TaMoSe2S2 [P-6m2] / r²SCAN+rVV10 / sizes of spin moments (with spin-orbit coupling, Ta) 0.00 μB / net spin moment (with spin-orbit coupling) 0.00 μB per formula unit
SrFeF<sub>5</sub> [P2<sub>1</sub>/c, monoclinic] / r²SCAN+U / distance to the next conduction band of its spin 0.00 eV / hole mass 19 m_e / hole density of states mass 19 m_e / effective density of valence states at 300 K 2.1e+21 per cm³ / distance to the next valence band of its spin 0.01 eV
LaBi2F11 [Ibam] / r²SCAN / quadrupole coupling size (Bi) 46.2 MHz / highest NQR line (Bi) 7.70 MHz
C<sub>16</sub>H<sub>19</sub>CrS<sub>2</sub> [P-1, triclinic] / r²SCAN+rVV10 / band centre from the valence band top (filled shells, S 3p) -2.88 eV
Ag<sub>3</sub>CdCl<sub>6</sub> [P2<sub>1</sub>/c, monoclinic] / r²SCAN / formation energy -0.81 eV/atom
Rh<sub>2</sub>Pt<sub>2</sub>Cu [C2/m, monoclinic] / r²SCAN / interband ε2 (0.5 eV) 165 / interband ε2 (0.75 eV) 127 / interband ε2 (1 eV) 120 / interband ε2 (1.25 eV) 95 / interband ε2 (1.5 eV) 59 / interband ε2 (2 eV) 29
C<sub>16</sub>H<sub>14</sub>N<sub>2</sub>O<sub>4</sub>Zn [P-1, triclinic] / r²SCAN+rVV10 / elastic constant (C11) 44.3 GPa / elastic constant (C12) 27.8 GPa / elastic constant (C13) 22.5 GPa / elastic constant (C22) 43.8 GPa / elastic constant (C23) 24.8 GPa / elastic constant (C33) 30.5 GPa
TiP3O9 [Cc] / r²SCAN+U / shear modulus 40.3 GPa / Young's modulus 95.6 GPa / Poisson ratio 0.19 / density 2.86 g/cm³ / hydrostatic bulk modulus 49.9 GPa / universal anisotropy index 0.43
Ti<sub>6</sub>CoPd<sub>5</sub> [C2/m, monoclinic] / r²SCAN / mean Bader basin volume (Ti) 10.6 Å³ / mean Bader basin volume (Co) 17.2 Å³ / mean Bader basin volume (Pd) 20.4 Å³
Sc<sub>5</sub>Ru<sub>4</sub>In [P4/mmm, tetragonal] / r²SCAN / interband ε2 (3 eV) 15 / interband ε2 (5 eV) 12
Co<sub>5</sub>InSe<sub>8</sub> [C2/m, monoclinic] / r²SCAN / volume 18.6 Å³/atom
Ra<sub>3</sub>PbO<sub>4</sub> [C2/m, monoclinic] / r²SCAN / mean Bader basin volume (Ra) 28.7 Å³ / mean Bader basin volume (Pb) 26.9 Å³ / mean Bader basin volume (O) 17.1 Å³
Sr<sub>2</sub>NiZn<sub>2</sub> [C2/m, monoclinic] / r²SCAN / shear modulus 13.5 GPa / Young's modulus 35.9 GPa / Poisson ratio 0.32 / density 4.70 g/cm³ / hydrostatic bulk modulus 32.8 GPa / universal anisotropy index 0.46
Sr3Ce2ZrP6 [C2/m] / r²SCAN+rVV10 / hole mass (along b) 0.78 m_e / hole mass (along a) 0.78 m_e / hole mass (normal to the ab plane) 1.3 m_e
FrLiCdPo2 [I-4m2] / HSE / calculated band gap 1.31 eV
IrInSn<sub>2</sub> [Cmcm, orthorhombic] / r²SCAN / interband ε2 (3 eV) 20 / interband ε2 (5 eV) 12
Y<sub>6</sub>SnBi<sub>2</sub>Te<sub>3</sub> [C2/m, monoclinic] / r²SCAN+rVV10 / electrons per atom (filled shells, Y 4d) 2.1 / electrons per atom (filled shells, Sn 5s) 1.4 / band centre from the Fermi level (filled shells, Sn 5s) -7.62 eV / electrons per atom (filled shells, Sn 5p) 3.3 / band centre from the Fermi level (filled shells, Sn 5p) -1.94 eV / electrons per atom (filled shells, Bi 6s) 1.6
CsScCrCl<sub>6</sub> [C2, monoclinic] / HSE / calculated band gap 3.26 eV
GeO (germanium monoxide) [Pca2<sub>1</sub>, orthorhombic] / r²SCAN+rVV10 / nearest neighbours (Ge–O) 1.92 Å
Mg<sub>8</sub>Ag [I4/mmm, tetragonal] / r²SCAN / states at the Fermi level per eV per atom of its element (Ag 4d) 0.036
samsonite (Ag<sub>4</sub>MnSb<sub>2</sub>S<sub>6</sub>) / r²SCAN / electrons per atom (filled shells, Sb 5p) 2.5 / electrons per atom (filled shells, S 3p) 4.8 / band centre from the valence band top (filled shells, S 3p) -3.13 eV
SrAg<sub>6</sub>Au<sub>6</sub> [Immm, orthorhombic] / r²SCAN / colour CIELAB (L*) 88 / colour CIELAB (a*) -1 / colour CIELAB (b*) 17 / colour CIELAB (C*) 17
Bi(BF<sub>4</sub>)<sub>3</sub> [P6<sub>3</sub>/m, hexagonal] / r²SCAN / shear modulus 13.7 GPa / Young's modulus 35.3 GPa / Poisson ratio 0.28 / density 3.91 g/cm³ / hydrostatic bulk modulus 23.8 GPa / universal anisotropy index 1.9
CaHfBi<sub>2</sub> [R3m, rhombohedral] / r²SCAN+rVV10 / field gradient Vzz (Ca) -1.48 ×10²¹ V/m² / field gradient's asymmetry (Ca) 0.00 / quadrupole coupling size (Ca) 1.46 MHz / highest NQR line (Ca) 0.313 MHz / field gradient Vzz (Hf) -7.70 ×10²¹ V/m² / field gradient's asymmetry (Hf) 0.00